First-principles data

compound & symmetry & system & theory & remark & result & observed \\
\hline
Ag1 Cu2 Pd1 & P4/mmm, no. 123 & +1.5% (001) biaxial strain, out-of-plane dimension fixed & SevenNet-0 (machine-learned potential) & - & strain energy E$_s$ 5.251 meV atom⁻¹; average in-plane normal stress (+ tensile, − compressive) 3.764 GPa & - \\
B1 La1 Sc3 & Pm$\bar{3}$m, no. 221 & - & DFT (LDA) & - & cell volume per atom 21 Å3/atom & - \\
Al2 In1 & P$\bar{3}$m1, no. 164 & - & PET-MAD-S 1.6 (machine-learned potential) & - & Voigt–Reuss–Hill shear modulus 11.39 GPa; Hill-averaged Young's modulus 32.30 GPa; elastic constant C$_{11}$ 84.20 GPa; elastic constant C$_{12}$ 60.15 GPa; elastic constant C$_{13}$ 52.33 GPa; elastic constant C$_{33}$ 95.20 GPa & - \\
Pb$_2$ZrTiO$_6$ (PZT 50/50) & P4/mmm, no. 123 & Pmmm prior to relaxation & LAK & - & formation enthalpy -2.7 eV atom⁻¹ & - \\
Li5 O5 Ta1 & C2/m, no. 12 & - & DFT-PBEsol & - & mass per unit volume 4.627 g/cm^3; mean NN distance 1.955 Å; unit-cell edge length a 9.685 Å; b-axis length 3.997 Å; lattice constant c 5.786 Å; lattice parameter β (conventional cell) 108.6 deg & - \\
CaS (calcium sulfide) & Fm$\bar{3}$m, no. 225 & at the lattice parameters of CaSe & GW (G0W0@PBE) & - & calculated energy band gap 4.6 eV & unstrained CaS (Fm-3m): band gap 4.4 eV (indirect) \\
Sb$_2$Te$_3$ (antimony(III) telluride) & - & sheet, strained +3% along both in-plane axes & PBE+D3(BJ) & - & E$_{vac}$ − E$_{CBM}$ 4.6 eV & - \\
PdCuPtSn & F-43m & on the lattice of AgCuPtSn & DFT-PBEsol & - & calculated energy band gap 0.0 eV & - \\
Ta1 W4 & C2/m, no. 12 & biaxial ε$_∥$ = +2.4%, (001) plane & EAM (force field) & - & cell volume per atom 17 Å3/atom & - \\
Nb1 O4 W1 & Cmmm, no. 65 & biaxial ε$_∥$ = -2.4%, (100) plane & PET-MAD-S 1.6 (machine-learned potential) & - & cell volume per atom 11 Å3/atom & - \\
Cd3 Mg1 S6 Zn2 & P3m1, no. 156 & biaxial ε$_∥$ = +1%, (0001) plane & HSE06@PBE & - & calculated minimum direct band gap 2.386 eV & - \\
LaCoO3 & Imma & no spin & LDA (VWN) & doubtful & DOS within ~0.2 eV of E$_F$ 0.657 states/eV per atom & - \\
Bi1 Fe1 La1 O6 Sc1 & R3, no. 146 & biaxial ε$_∥$ = +0.8%, (0001) plane & SevenNet-l3i5+D3(BJ) (machine-learned potential) & - & cell volume per atom 13 Å3/atom & - \\
Ca2 Mn2 O6 Sr1 & I4/mmm, no. 139 & - & PBE+U & - & calculated gap between occupied and unoccupied bands at the sampled k-points (may overestimate the band gap, reported as 0 below 0.1 eV) 1.28 eV & - \\
Sc2O3 & Pbcn & on the lattice of Y2O3 & DFT-r2SCAN & - & harmonic mean of the directional hole effective masses 1.352 m₀ & - \\
Ge1 Se1 Sn1 Te1 & R3m, no. 160 & shear strain of +2.25% between the [0001] and [1$\bar{1}$00] directions & DFT-PBE & - & calculated minimum direct band gap 0.331 eV & - \\